Computed values

## CoLa₄Cl₅ (C2/m, #12), neutral Cl self-interstitial, 30-atom cell, μi = μi(pure element)
DFT-HSE06 results
remark: doubtful: it includes the strain energy of another functional's geometry
E_f: -2.75 eV